DFT results

| Compound | Symmetry | System | Functional | Result |
|---|---|---|---|---|
| Sr3Ga4Al2 | C2/m | - | r2SCAN | average interband contribution to Im(ε) in the 800–2500 nm range 23 |
| TiNbMn4 | R3m | - | r2SCAN | theoretical density 7.09 g/cm^3 |
| Bi3Li2NaS6 | C2/m | - | r2SCAN | average electron effective mass 0.31 m_e |
| CuNi2Sc | P4/mmm | - | r2SCAN | volume-specific absorption cross-section σ_abs/V of a small sphere in H₂O (400–700 nm) 11 μm²/μm³; volume-specific absorption cross-section σ_abs/V of a small sphere in H₂O (700–1350 nm) 2.1 μm²/μm³ |
| EuCuScSeS2 | Cmcm | 151Eu Mössbauer spectrum | r2SCAN | isomer shift (IS) at the Eu site relative to EuF3 -12.3 mm/s; Eu Mössbauer quadrupole coupling constant e²qQ 6.39 mm/s; Eu-site V_zz 5.08 ×10²¹ V/m²; Eu quadrupolar asymmetry parameter η_Q 0.86 |
| CsInPo2 | I4/mcm | - | r2SCAN+rVV10 | number of electrons in occupied 6p states per Po atom 4.5; occupied Po 6p band center relative to the valence band maximum -1.39 eV |
| C18H14FNO4 | P21 | - | r2SCAN+rVV10 | average electron effective mass 5.20 m_e |
| C9H8ClNO3 | P-1 | - | r2SCAN+rVV10 | number of electrons in occupied 2p states per N atom 3.2; occupied N 2p band center relative to the valence band maximum -3.99 eV; number of electrons in occupied 3p states per Cl atom 5.1; occupied Cl 3p band center relative to the valence band maximum -3.26 eV |
| BeCu2S4Si | I-42m | - | r2SCAN | Cu-site V_zz -2.98 ×10²¹ V/m²; Cu quadrupolar asymmetry parameter η_Q 0.00; modulus of the copper nuclear quadrupole coupling e²Qq/h 15.9 MHz; frequency of the uppermost Cu NQR line 7.93 MHz; Be-site V_zz 0.147 ×10²¹ V/m²; Be quadrupolar asymmetry parameter η_Q 0.00 |
| Li6AsS5I | Cc | - | r2SCAN | electron density-of-states effective mass 0.34 m_e; conduction-band effective DOS at 300 K 5e+18 per cm³; CB1–CB2 separation 0.81 eV; effective mass (holes) 2.0 m_e; density of states effective mass of holes 2.7 m_e; effective valence band density of states (300 K) 1.1e+20 per cm³ |
| AlMoTi3 | Cmcm | - | r2SCAN | unscreened free-electron (Drude) plasma energy 2.49 eV; lowest of the three principal unscreened plasma energies 2.26 eV; lowest-energy plasmon 17.70 eV; Q_LSP (−ε′/ε″) at 633 nm 0.07; solar absorptance of an opaque sample 39 %; T_lum (film thickness 10 nm) 18 % |
| GaNi5Sb | P4/mmm | - | r2SCAN | Ni–Ga nearest-neighbor distance 2.47 Å; d_NN(Ni–Ni) 2.47 Å; Ni–Sb nearest-neighbor distance 2.53 Å |
| La3O7Sb | Cmcm | - | r2SCAN | number of electrons in occupied 5d states per La atom 1.1; occupied La 5d band center relative to the valence band maximum -1.99 eV; number of electrons in occupied 4f states per La atom 0.2; occupied La 4f band center relative to the valence band maximum -1.03 eV; number of electrons in occupied 5s states per Sb atom 0.7; occupied Sb 5s band center relative to the valence band maximum -7.44 eV |
| InLaMnSe3 | Cmcm | - | r2SCAN+rVV10 | magnetic moment 0.00 μB/atom |
| Ba2Bi2Sr | Cmc21 | - | r2SCAN shifted to the HSE06 gap + SOC | refractive index extrapolated to infinite wavelength 3.03; clamped-ion dielectric permittivity ε(∞) 9.18; refractive index at 589 nm 3.76; optical anisotropy Δn in the long-wavelength limit 0.018; optical anisotropy Δn (589 nm) 0.444; E_onset (direct absorption, α = 1/μm) 1.09 eV |
| VRhPd2 | Pmmn | - | r2SCAN | largest magnetic moment from the spin density integrated over an atomic sphere 0.84 μ_B |
| O2PbPd | Imma | - | r2SCAN | volume-specific absorption cross-section σ_abs/V of a small sphere in H₂O (400–700 nm) 6.3 μm²/μm³; volume-specific absorption cross-section σ_abs/V of a small sphere in H₂O (700–1350 nm) 0.85 μm²/μm³ |
| Cu4RhSc | F-43m | - | r2SCAN | Sc 3d partial density of states at the Fermi level per eV per Sc atom 1.11; Rh 4d partial density of states at the Fermi level per eV per Rh atom 0.69; Cu 3d partial density of states at the Fermi level per eV per Cu atom 0.15 |
| Au3Bi3Sn | R-3 | - | r2SCAN+rVV10 | imaginary part of the dielectric constant due to interband transitions at 0.5 eV 122; imaginary part of the dielectric constant due to interband transitions at 0.75 eV 75; imaginary part of the dielectric constant due to interband transitions at 1 eV 51; imaginary part of the dielectric constant due to interband transitions at 1.25 eV 42; imaginary part of the dielectric constant due to interband transitions at 1.5 eV 40; imaginary part of the dielectric constant due to interband transitions at 2 eV 28 |
| Bi4Pd2Rh | C2/m | - | r2SCAN | imaginary part of the dielectric constant due to interband transitions at 3 eV 13; imaginary part of the dielectric constant due to interband transitions at 5 eV 5.0 |
| C2SiZr4 | Cmcm | - | r2SCAN | E_f -0.89 eV/atom |
| Ba4SiP4 | P42/nmc | - | r2SCAN+rVV10 shifted to the HSE06 gap | real part of the refractive index at 589 nm with the electric field perpendicular to c 3.11; RI at 589 nm (along c) 3.25 |
| CoIr | P4/mmm | - | r2SCAN | unscreened free-electron (Drude) plasma energy 6.19 eV; lowest of the three principal unscreened plasma energies 4.84 eV; Q_LSP (−ε′/ε″) at 633 nm 0.66; solar absorptance of an opaque sample 23 %; T_lum (film thickness 10 nm) 10 %; hyperbolic window width 0.00 eV |
| SbU | R-3m | - | r2SCAN+rVV10 | magnitude of the U spin magnetic moment with spin-orbit coupling 2.48 μ_B; spin contribution to the total magnetic moment with SOC 2.77 μB per formula unit |
| Ag2Na | Fd-3m | - | r2SCAN | unscreened free-electron (Drude) plasma energy 6.10 eV; lowest-energy plasmon 7.05 eV; Q_LSP (−ε′/ε″) at 633 nm 2.2; solar absorptance of an opaque sample 20 %; T_lum (film thickness 10 nm) 48 %; average interband contribution to Im(ε) in the 800–2500 nm range 29 |
| BCo2GeLa | I4mm | - | r2SCAN | La 5d partial density of states at the Fermi level per eV per La atom 0.79; La 4f partial density of states at the Fermi level per eV per La atom 0.10; Co 3d partial density of states at the Fermi level per eV per Co atom 0.55; Ge 4s partial density of states at the Fermi level per eV per Ge atom 0.011; Ge 4p partial density of states at the Fermi level per eV per Ge atom 0.31; B 2p partial density of states at the Fermi level per eV per B atom 0.10 |
| Hf2Se3 | C2/m | - | HSE06 | theoretical band gap E_g 0.00 eV |
| Sc2Au4Zn3 | C2/m | - | r2SCAN | DOS at the Fermi level (SOC included) 0.45 per eV per atom |
| F11Pa2Sr | Ibam | - | r2SCAN | Pa magnetic moment 0.40 μ_B |
| Al2O3 | P2/c | - | r2SCAN + SOC | hole-band spin splitting 0.00 meV; VB spin-splitting coefficient α 0.00 eV Å; conduction-electron spin splitting 0.00 meV; conduction-band spin-splitting constant α 0.00 eV Å |
| La6Co2Pd | P-31m | - | r2SCAN+rVV10 | number of electrons in occupied 5d states per La atom 2.2; La 5d-band center vs. E_F (occupied states) -1.57 eV; number of electrons in occupied 4f states per La atom 0.2; La 4f-band center vs. E_F (occupied states) -1.55 eV; number of electrons in occupied 3d states per Co atom 8.0; Co 3d-band center vs. E_F (occupied states) -1.79 eV |
| RbAcPd6O8 | Pm-3 | - | r2SCAN | imaginary part of the dielectric constant due to interband transitions at 0.5 eV 16; imaginary part of the dielectric constant due to interband transitions at 0.75 eV 9.7; imaginary part of the dielectric constant due to interband transitions at 1 eV 17; imaginary part of the dielectric constant due to interband transitions at 1.25 eV 16; imaginary part of the dielectric constant due to interband transitions at 1.5 eV 15; imaginary part of the dielectric constant due to interband transitions at 2 eV 7.3 |